Simulation summary

Calculations on ZrTi$_{2}$Cr$_{2}$N$_{5}$ (space group R3m, no. 160) with PET-OMat-S (machine-learned potential) yield an enthalpy of formation of -1.23 eV per atom. With r²SCAN, we obtain for Ge4SSe3 (space group Pmmm) (remark: doubtful: it includes the strain energy of another functional's geometry) an enthalpy of formation of -0.13 eV per atom. With PBE+D3(BJ), we obtain for WReS$_{4}$ (space group P$\bar{6}$m2, no. 187) an enthalpy of formation of -0.65 eV per atom. With GGA-PBE, we obtain for Mg6S3SeTe2 (space group P3m1) an enthalpy of formation of -1.16 eV per atom.